First-principles data

crystal; system; theory; remark; result
atomic H coadsorbed with 15.2 preadsorbed O atoms per nm² on Mo(110); slab area 1.12 × 10⁻¹⁴ cm² per cell; rev-vdW-DF2; the surface itself rearranges; "Bader net charge Q_ads -0.48 e; work-function difference between the surface with and without the adsorbate -0.01 eV; highest harmonic vibrational frequency of the adsorbate 1575 cm^-1"
O-precovered Ru(0001) (11.8 O per nm²) with adsorbed Ru(CH2CHCHCH); slab area 1.02 × 10⁻¹⁴ cm² per cell; rev-vdW-DF2; -; "Bader net charge Q_ads 0.77 e; work-function difference between the surface with and without the adsorbate -1.30 eV; highest harmonic vibrational frequency of the adsorbate 3109 cm^-1"
MoOCl4 on the hydroxylated (0001) face of alpha-phase Al2O3 bearing 15.3 bridging OH nm⁻²; molecularly adsorbed at 0.73 per nm²; r2SCAN+rVV10; a bond of the surface opens; "sum of the net atomic Bader charges over the adsorbate -0.30 e; vacuum level shift upon adsorption 1.40 eV"
Al(hfac) adsorbed on Rh(211); hfac: hexafluoroacetylacetonate; rev-vdW-DF2; -; "Bader net charge Q_ads 0.51 e; ΔΦ_ads at an area of 1.78 nm² per adsorbate 0.27 eV; highest harmonic vibrational frequency of the adsorbate 3096 cm^-1"
acetic acid adsorbed on amorphous HfO2 with 6.7 OH per nm²; molecularly adsorbed at 0.84 per nm²; r2SCAN+rVV10; one small patch, and a learned potential made the glass; "sum of the net atomic Bader charges over the adsorbate -0.04 e; vacuum level shift upon adsorption -0.20 eV"
atomic Cl adsorbed on α-cristobalite SiO2(101) with 2.4 OSiMe3 and 2.4 OH per nm²; adsorbate surface density 0.61 × 10¹⁸ m⁻²; r2SCAN+rVV10; "one of several forms of this termination; at best metastable, as a reacted form is lower in r2SCAN+rVV10"; "sum of the net atomic Bader charges over the adsorbate -0.35 e; vacuum level shift upon adsorption -0.14 eV; absolute Hirshfeld spin moment of the adsorbate 0.47 μ_B"
trisilylamine adsorbed on bare Cu2O(111); molecularly adsorbed at 0.81 per nm²; r2SCAN+rVV10; "partly dissociated, with a bond stretched by over 18%; the surface is metastable, as it has a lower form; at best metastable, as a reacted form is lower in r2SCAN+rVV10"; "sum of the net atomic Bader charges over the adsorbate 0.51 e; vacuum level shift upon adsorption -0.55 eV"
Ir(C2H4) adsorbed on Ir(111) precovered with 3.9 CO per nm²; 1.03 nm² cell; rev-vdW-DF2; -; "Bader net charge Q_ads 0.14 e; work-function difference between the surface with and without the adsorbate -0.58 eV; highest harmonic vibrational frequency of the adsorbate 3105 cm^-1"
acetylacetone (enol) adsorbed on bare θ-TaN(0001), ending in Ta; coverage 1.12 per nm², intact; r2SCAN+rVV10; the surface is metastable, as it has a lower form; "sum of the net atomic Bader charges over the adsorbate -1.84 e; ΔΦ_ads -1.54 eV"
SiH(NMe2)3 adsorbed on Ge(100)-(2×1), with one H on each dimer atom; coverage 0.78 per nm², intact; r2SCAN+rVV10; -; "sum of the net atomic Bader charges over the adsorbate -0.02 e; vacuum level shift upon adsorption -0.01 eV"
SiH3(NEt2) adsorbed on bare Si(100), with buckled dimers (p(2×2)); coverage 0.85 per nm², intact; r2SCAN+rVV10; at best metastable, as a reacted form is lower in r2SCAN+rVV10; "sum of the net atomic Bader charges over the adsorbate -0.16 e; vacuum level shift upon adsorption -1.20 eV"
Ga(acac)3 adsorbed on bare Cu(111); coverage 0.67 per nm², intact; r2SCAN+rVV10; -; "sum of the net atomic Bader charges over the adsorbate -0.12 e; ΔΦ_ads -1.72 eV"